DFT results

## Au8Ag3Al2(010) (Cmmm), 7.5 Å thick film
r²SCAN+SOC results
remark: doubtful: the k-mesh, or the interpolation on it, may be too coarse
electron work function: 4.30 eV

## ZrPd3 (I4/mmm), (100) surface, 7.9 Å film
DFT-r2SCAN results
electron work function: 4.15 eV

## NiCuAl3 (R3m), (11-20) surface, 5.5 Å film
HISS results
electron work function: 4.36 eV

## Al (R-3m), (10-11) surface, 12.2 Å film
DFT-r2SCAN results
electron work function: 4.07 eV
lab value: Al (Fm-3m): work function = 4.26 eV